Calculated properties

Within PBEsol, ZrVN2 in P4/mmm (remark: not the ground state) is found to have a net spin moment of 0.31 μ_B/atom.

hexagonal SnSiC2 in P6_3mc was studied in PBE+D3, where its atomic volume equals 13.3 Å³ per atom.

Within PBEsol, rhombohedral Al2GaInO6 in R3 (uniaxial ε_[11-20] = +3%, ε_⊥ = 0) is found to have a nearest-neighbor distance averaged over all atoms of 1.927 Å, a minimum first-shell coordination distance d_min of Al of 1.884 Å and a maximum distance from Al to its first-shell neighbors of 2.038 Å.

Within PET-OMAD-S (machine-learned potential), GeSi4 in R3m (-1% biaxial strain in the (10-10) plane) is found to have an atomic volume of 20.2 Å³ per atom.

Within HSEsol, AlN (-2.4% isotropic strain within the (10-10) plane) is found to have a computed band gap E_g of 5.50 eV. Experimentally, unstrained AlN (hexagonal, P63mc) has a band gap of 6.28 eV (0 K).

trigonal Sn2AgPt in P-3m1 (using the PtCuSn2 cell parameters) was studied in PBE, where its lowest zone-center optical phonon frequency (negative if imaginary) equals 83.65 1/cm.

Within PET-OMat-S (machine-learned potential), tetragonal Nb4Ta3N7 in I4/mmm (I4/mmm atomic arrangement with 19% mixed pairs) is found to have an E − E(I4/mmm order, 57% unlike pairs) of 18.78 meV per atom.

orthorhombic TaScO4 in Cmc2_1 was studied in SevenNet-0 (machine-learned potential), where its atomic volume equals 13.1 Å³ per atom.

tetragonal SnHfSr2O6 in P4/mmm was studied in PBE, where its formation enthalpy equals -2.79 eV per atom.

Within PBEsol, trigonal ZnMgTe2 in P3m1 (+3% isotropic strain within the (11-20) plane) is found to have a lowest zone-center optical phonon frequency (negative if imaginary) of 40.88 1/cm.

Within PBEsol, orthorhombic ZrSi2O6 in C222 (+1.2% isotropic strain within the (001) plane) is found to have an electron effective mass m* of 0.63 mₑ.

Within PBE, rhombohedral InYO3 in R3c is found to have a relative permittivity ε_r (electronic contribution, averaged over directions) of 4.422, a n_∞ (orientational average) of 2.103 and a signed birefringence (n_ε − n_ω) of -0.055.